Calculated properties

Formula & Symmetry & Case & Functional & Remark & Result \\
\hline
amorphous WO3 & - & reaction W-O + H2 → W-H + H-O of one molecule with one W-O bond, at one 2.02 Å bond picked as typical, with the attacked W bonded to 5 O, and the leaving O to 2 W at an angle of 170° to the bond, at the transition state & r²SCAN+rVV10 & a learned potential made the glass; its cells are open ones, with large voids; reducing the cations instead may be far more favourable; the attacked bond doesn't fully break & net atomic charge on the attacked W (Bader) 2.77 e; Bader effective charge of the departing O atom -1.19 e; q_Bader(attacking H of the molecule) -0.46 e; AIM charge on the hydrogen atom being transferred 0.66 e \\
Sn at the Ir(111)/TiN(111) coincidence interface with Ti-terminated TiN & - & 1 solute per 1.02 nm², 16:13 surface unit cell match, twist angle 13.9°, TiN strain 0.8% and 0.8% & DFT-PBEsol & the same calculation in r2SCAN missed its lab check; an idealized interface, with no sites tried inside the TiN; the conductor would break within itself first & Rice-Wang ΔW_sep per solute, solute retained on the cleaved Ir surface (< 0 embrittling) -2.01 eV \\
thermal ALD of Rh on Rh(111) from [RhCl(CO)2]2, then CH3CH2OH & - & doses: 10 Pa for 2 s then 100 Pa for 10 s, with 5 s purges & a mean-field microkinetic model on optB88-vdW//rev-vdW-DF2 (worse than guessing on published processes) & this model missed its lab check; the model has no sink for the precursor's carbon, so any that stays limits growth; unlimited, CVD-like growth from an endless supply of gas, with solid C favoured & net Rh loading per cycle at T = 400 °C 120 atoms/nm² \\
Q³ α-cristobalite SiO2(101) surface (4.9 SiOH nm⁻²) & - & band of the Si-O stretch of OH bonded to Si (mixed with the motion of the slab's own bonds; bend of OH bonded to Si; the higher in wavenumber of 2 such; 4 modes per cell) at the reacting site after the step O-H* + MoCl5 → O-MoCl4* + HCl, 1.6 nm² supercell & rev-vdW-DF2 & the product may have lower forms & mean length of the bonds involved in the stretch 1.632 Å \\
the gas-phase abstraction Ir(EtCp)(CO)2 + H → Ir(cyclo[C(CH2CH2)CHCHCHCH])(CO)2 + H2 & - & - & ωB97X-D3(BJ) & - & change in entropy from reactants to products at 298 K and 1 bar 24.2 J/(mol K); reaction zero-point energy change ΔE_ZPE -13.3 kJ/mol \\
cleavage of the Si-C bond in SiF3-CH2Cl by aqueous OH⁻, a cluster model for as-deposited and plasma-treated low-k dielectrics & - & associative attack at 1 molar etchant, with 3 more water molecules included explicitly & ωB97M-V/SMD//B3LYP-D4 & this method missed its lab check; no saddle was found, so a constrained structure stands in for it & relative electronic energy of TS1 (Si–O formation and H transfer, separated reactants set to zero) -21.9 kJ/mol \\
a-InGaZnO (In:Ga:Zn = 1:3:6) & - & In atom (bonded to 5 O at 2.08 to 2.36 Å), quenched, defect-free, sample ID 6 & HSE06 on r²SCAN geometries & such values missed their lab check, which had only other elements; a learned potential made the glass & C_Q (e²qQ/h) of ¹¹⁵In 302 MHz \\
amorphous ternary oxide containing indium and zinc in a mole ratio of 2 to 1 & - & In atom (bonded to 6 O; to 5 O without the defect; 2.53 Å from the defect) at an O vacancy holding two H (charge +2; as one H on metal and a hydroxyl; the missing O was bonded to 3 In and 1 Zn; nearest metals In at 2.1 Å, In at 2.1 Å, In at 2.6 Å, Zn at 2.9 Å and In at 3.2 Å) & LAK on r²SCAN geometries & such values missed their lab check, which had only other elements; a learned potential made the glass; the sign means little, as η is near 1 & C_Q (e²qQ/h) of ¹¹⁵In -211 MHz \\
Si2H6* → 2 SiH3* step on MoSi2(112) (tetragonal, Si-terminated) at an Mo precoverage of 19.4 atoms per nm² & - & 1.24 nm² surface supercell & rev-vdW-DF2 & this method missed its lab check on clean surfaces' barriers; the surface itself rearranges; the layer rearranges into a lower form than its reference; the path may rise further; only an estimate, as no saddle converged; further bonds break past the saddle & energy of the activated complex relative to the reactant in the gas phase -3.13 eV \\
gaseous LaCp2(SH) & - & name: bis(cyclopentadienyl)(sulfanyl)lanthanum & binary-encounter-Bethe (BEB) theory on G0W0 levels//ωB97X-D3(BJ) & not checked against measurements & total EI cross section (10 eV) 1.52 Å²; total EI cross section (12 eV) 3.99 Å²; total EI cross section (15 eV) 8.43 Å²; total EI cross section (20 eV) 15.8 Å²; total EI cross section (30 eV) 26.0 Å²; total EI cross section (50 eV) 33.7 Å² \\
rutile (TiO2) & - & substitutional molybdenum impurity at the titanium site, charge 0, spin 1, about C2h symmetry, nucleus: O with 2 Ti at 1.96 to 2.00 Å and 1 Mo at 1.97 Å, 1.97 Å from the atom with the most spin, mean of 2 alike & hybrid DFT (HSE06) & - & ¹⁷O Fermi contact term 2.42 MHz; anisotropic ¹⁷O hyperfine coupling constant b (A∥ = a + 2b) -3.46 MHz; ¹⁷O NQCC -1.33 MHz; η 0.59; site spin magnetisation (Voronoi-cell integration) 0.033 electrons; s-projected spin magnetization within the atom's PAW sphere -0.001 electrons \\
beta-Si3N4 & P6_3/m & complex formed by a substitutional carbon impurity at the silicon site and a substitutional carbon impurity at the silicon site, lowest-energy configuration for each charge state & DD-r²SCAN & the pair may not be bound; not checked against measurements & (0/1+) defect level above the top of the valence band 1.99 eV; d(ET − EV)/dp, +1/0 level 33 meV/GPa; pressure derivative of the (+1/0) level depth below the conduction-band minimum -19 meV/GPa \\
a single Ag adatom on Au(100) & - & - & transition-state theory on r²SCAN+rVV10 & this method missed its lab check on barriers; the prefactor is assumed, and may be tenfold off & site-exchange rate per path with a top-layer atom, 25 °C 180000 s⁻¹; site-exchange rate per path with a top-layer atom, 100 °C 5.1e+06 s⁻¹; site-exchange rate per path with a top-layer atom, 250 °C 2.2e+08 s⁻¹; site-exchange rate per path with a top-layer atom, 400 °C 1.8e+09 s⁻¹ \\
H-passivated 4H-SiC(000-1), one H per surface C, after H→F exchange of 12.2 atoms per nm² & - & reaction H(surface) + 1/2 F2(g) → F(surface) + 1/2 H2(g), surface unit cell of 0.98 nm² & rev-vdW-DF2//r²SCAN+rVV10 & r2SCAN+rVV10 missed its lab check on metals; a rebuilt layer, which a real surface needn't reach; on the hexagonally stacked one of this polytype's two terraces & integral reaction energy at this coverage, averaged from zero coverage -2.83 eV \\
GaP (F-43m) with Se on 6.25% of the P sites (1.5×10²¹ cm⁻³) & - & periodic array of neutral dopants, at the undoped r2SCAN lattice, no spin-orbit coupling & LAK on r²SCAN geometries & the same calculation in HSE06 missed its lab check; the sampled k-points may miss some valleys & Fermi energy measured from the top of the valence band 2.561 eV; electron optical effective mass 0.432 m0; unscreened plasma energy ħω_p 2.22 eV \\
gaseous Mo(OH)4 & - & - & PW6B95-D3(BJ)//ωB97X-D3(BJ) & the singlet is spin-contaminated, so the true gap may be twice this & spin-state splitting (singlet minus triplet) 25.5 kJ/mol \\
α-quartz GeO2 & P3_121 & interstitial palladium atom & DFT (r2SCAN) & this charge state isn't settled & Bader charge of the Pd atom in charge state +2 1.11 e \\
pristine Mo(110) & - & Hf atom (bonded to 4 N) of intact adsorbed Hf(NEtMe)4, θ = 0.65 nm⁻² & r²SCAN+rVV10 & - & minimum Hf–N bond length 2.08 Å; longest Hf–N bond length 2.19 Å; vertical offset Δz from the highest non-H atom of the pre-adsorption surface 2.7 Å \\
polar orthorhombic (Pca21) Hf0.5Zr0.5O2 with Sr on 6.25% of the cation sites and compensating vacancies on 3.12% of the O sites & - & (001) film at -2% biaxial strain, one quasi-random Hf15Zr15Sr2O62 cell, uniform polarization reversal with oxygen crossing the cation planes, through Pbcm & r²SCAN+rVV10 & - & mean anion displacement relative to the cations 0.662 Å; average effective charge carried by an anion during switching -1.96 e \\
monoclinic HfO2 & P21/c & S on O's site next to Sc on Hf's site, charge +1, on the O site with 3 Hf at 2.04 to 2.14 Å, atom: O with 1 S at 1.70 Å, 2 Hf at 2.14 to 2.22 Å and 1 Sc at 2.27 Å, 1.7 Å from the defect & HSE06 ΔSCF on r²SCAN geometries & such values missed their lab check & O 1s core-level shift relative to the same site in the perfect crystal 2.27 eV; O 1s core-level shift with respect to the site-averaged pristine bulk value 2.01 eV \\
a-InGaZnO (In:Ga:Zn = 2:3:1) & - & 12 Zn atoms, quenched, defect-free, sample ID 3 & DFT (r2SCAN) & not checked against measurements; a learned potential made the glass & standard deviation of the initial-state Zn 1s core-level shift across atoms 0.24 eV; minimum initial-state Zn 1s binding energy shift relative to the mean -0.53 eV; maximum initial-state Zn 1s binding-energy shift relative to the mean over these atoms 0.49 eV \\
Ge-Si bond oxidation of the SiGe model cluster Ge(OH)3-SiH3 by aqueous peroxyacetic acid/HF & - & multi-step oxidation pathway, 3 extra explicit waters, 1 mol L⁻¹ pre-associated etchant & r²SCAN-D4/SMD//B3LYP-D4 & this method missed its lab check; no saddle was found, so a constrained structure stands in for it & Gibbs energy of the fifth transition state relative to the separated reactants (Si-O forms, 25 °C) -5.4 kJ/mol; Gibbs energy of the seventh transition state relative to the separated reactants (Si-F breaks and H transfer, 25 °C) 29.7 kJ/mol \\
Ti5Si3 & P63/mcm & Ir migration by the vacancy mechanism, on Ti's site, paired with a vacancy of Ti & DFT (r2SCAN) & not checked against measurements; activation energies built on it missed their lab check & migration energy along [001] 3.01 eV; upper bound on the barrier to 3D long-range migration, Em 3.48 eV; energy of the highest solute–vacancy exchange transition state above the lowest-energy solute–vacancy pair 2.67 eV \\
Mg-Ge co-doped wurtzite AlN with 25% Mg and 25% Ge on the cation sites & - & 0 GPa, one Al24Mg12Ge12N48 quasirandom supercell, spatially uniform +P to −P switching through P6_3/mmc & r²SCAN+rVV10 & this method missed its lab check; real films switch at far lower fields & intrinsic coercive field from the maximum slope of the switching path, forward 33.7 MV/cm; Ec (intrinsic, max. path slope, backward) 31.1 MV/cm \\